Simulation summary

At the DFT-r2SCAN level, LuCuCdAs2 (P3m1) (fixed LuCuZnAs2 cell) shows a mean distance to the nearest neighbour of 2.551 Å and a mean distance from the Cd site to its 4 nearest neighbours of 2.571 Å.

At the rSCAN level, Ge6SnSi3C6 (Pm) ((001) in-plane biaxial strain of +2%) shows a hole mass (harmonic mean over directions) of 0.395 m_e.

At the rMS-RPBEl level, Mn2FeSi (P4/mmm) shows a volume of 11.4 Å³ per atom.

At the PET-OMat-S (machine-learned potential) level, KNiGaF6 (P312) (remark: without LO-TO splitting) shows a highest zone-center phonon of 486 cm⁻¹.